DFT results

CH2C(O)CHC(CH2)O* on Ru(10-15) | rev-vdW-DF2 | shortest C–Ru bond length between adsorbate and surface: 2.16 angstrom | shortest O–Ru bond length between adsorbate and surface: 2.01 angstrom | longest intra-adsorbate C-C bond length: 1.47 angstrom | longest C-O bond length in the adsorbate: 1.34 angstrom